Calculated properties

1. cyclo-C(CHCH2)CHCHCHCHCH adsorbed on Ru(0001): r2SCAN+rVV10//rev-vdW-DF2 (remark: the same calculation in rev-vdW-DF2 missed its lab check on binding energies) harmonic-oscillator adsorption free energy at 10 Pa, 200 °C -2.87 eV, harmonic-oscillator adsorption free energy at 10 Pa, 300 °C -2.56 eV, harmonic-oscillator adsorption free energy at 10 Pa, 400 °C -2.24 eV
2. O vacancy near the interface of HfO2/SiO2 on the (001) surface of Si, 0.3 Å into the Si from interface 1, the upper (001) face of Si against SiO2, total charge 0, reaction: among the atoms of Si-Si + HCl, a step that breaks Si-Si, Hf-Cl and O-H and forms Si-H, Si-Cl and Si-H: HISS + transition-state theory with a kT/h prefactor (remark: one path at one site in one model; a more direct path may be much lower; an end point may not be fully relaxed; more than one step, with one saddle converged; not checked against measurements) order of magnitude, log10(k/s⁻¹), of the forward rate with zero-point vibrational energy correction at 125 °C -11.8, order of magnitude, log10(k/s⁻¹), of the forward rate with zero-point vibrational energy correction at 400 °C -1.5
3. Cd substitutional at the Sn site of freestanding single-layer 1T-SnS2: r2SCAN+rVV10 (remark: a lower bound, as the guest's own compounds aren't counted; not checked against measurements) defect formation energy in the neutral charge state, Sn-rich limit, hcp Cd reference 2.03 eV, defect formation energy in the neutral charge state, S-rich limit, hcp Cd reference 0.65 eV
4. tricarbonyl(1,3-cyclohexadiene)ruthenium adsorbed on bare Co(0001), adsorbed without dissociation, 1.19/nm²: rev-vdW-DF2 (remark: the same calculation in r2SCAN+rVV10 missed its lab check) E_ads (negative for stable adsorption) -2.71 eV
5. bare Al(111), surface Al atom (bonded to 9 Al, and to Cl of the adsorbate; 0.1 Å above the adsorbate-free surface's top heavy atom; one of 2 alike) beside intact adsorbed BCl3, coverage 0.91 per nm²: RPBE ΔSCF on r2SCAN+rVV10 geometries (remark: its lab check passed, but had no case like this) E_B(Al 2p3/2) (E_F = 0, calibrated to one experimental line) 73.03 eV, binding energy offset of the aluminum 2p3/2 photoemission peak from the substrate's own peak 0.39 eV
6. indium monophosphide, point defect As_In, charge q = 0, n_def = 1×10²⁰ cm⁻³: HSE06 (partly with r2SCAN force constants) + T-matrix and Boltzmann transport (remark: the same calculation in r2SCAN missed its lab check; from a small supercell, whose images affect the defect strongly) reduction in lattice thermal conductivity at 300 K 76 %, defect-induced thermal resistivity at 300 K 44 m K/kW
7. a stack of α-In2Se3 (fourfold side down), α-In2Se3 (fourfold side down) and α-In2Se3 (fourfold side up) (bottom to top) in AbBcA BcCaB CbAaC stacking, sites lettered from the bottom, anions in capitals: r2SCAN+rVV10 (remark: not checked against measurements) lattice const. (fixed to the 1L value) 4.028 Å, magnitude of the electrostatic potential step across a lone α-In2Se3 layer on this lattice 1.364 V
8. bare amorphous InGaZnO4 substrate, C atom (in C2H8NSi; bonded to 3 H and N; C-N 1.50 Å) of reacted SiH3(NMe2) (split into C2H8NSi (on O and Zn) and H (on Ga)), areal coverage of 0.86 per square nanometer: r2SCAN ΔSCF on r2SCAN+rVV10 geometries (remark: not checked against measurements; one small patch, and a learned potential made the glass; other products may be lower) core-level C 1s binding-energy shift (relative to C bonded to 3 H and N in gaseous SiH3(NMe2)) 0.29 eV, initial-state part of the C 1s shift (relative to C bonded to 3 H and N in gaseous SiH3(NMe2)) 1.48 eV, final-state (screening) part of the C 1s shift (relative to C bonded to 3 H and N in gaseous SiH3(NMe2)) -1.19 eV
9. beta-trisilicon tetranitride in #176, V_Si–Ge_Si pair, charge -1, spin 1/2, about C1 symmetry, nucleus: Si with 4 N at 1.69 to 1.74 Å, 1.69 Å from the atom with the most spin: r2SCAN on HSE06 geometries (remark: the isotropic part lacks core polarization) isotropic ²⁹Si hyperfine parameter A_iso 25.2 MHz, b(²⁹Si) (A∥ = a + 2b) -2.38 MHz
10. H3PO4-induced Si–C bond scission in Si(OSiH3)3–CH3 (low-k OSG cluster model) in water, adduct-free direct pathway, 1 M etchant, 3 added explicit waters: PBE0-D3(BJ)/SMD//B3LYP-D4 (remark: this method missed its lab check) Gibbs free energy of the reactant complex relative to the separated reactants at 25 °C 26.3 kJ/mol, Gibbs energy of the transition state relative to the separated reactants (Si-O forms, Si-C breaks and 2 H transfers, 25 °C) 186.7 kJ/mol, Gibbs free energy of the product complex relative to the separated reactants at 25 °C -65.5 kJ/mol
11. amorphous In-Ga-Zn oxide (In:Ga:Zn = 1:3:6), Ga atom (bonded to 4 O; 2.91 Å from the defect) at interstitial H (charge -1; as a hydroxyl; nearest metals Zn at 2.4 Å, Ga at 2.4 Å, Zn at 2.6 Å, Ga at 2.9 Å and Zn at 3.2 Å): HSE06 on r2SCAN geometries (remark: such values missed their lab check; a learned potential made the glass; it may ionize in a larger cell; metals trap two of the electrons, and in HSE06 such forms are almost never as stable as charge +1) C_Q(⁷¹Ga) 11.4 MHz
12. amorphous SiO2 with 4.1 OH per nm², MoO2Cl2 adsorbed on a full inhibitor layer of methanesulfonic acid (bound by MeSO3H + OH* → CH3SO3* + H2O; 3.4 per nm²), 1.45 nm² cell: optB88-vdW//r2SCAN+rVV10 (remark: not checked against measurements; one patch of a glass that a learned potential made; the slab has a lower form) molecular E_ads, negative for exothermic adsorption -0.70 eV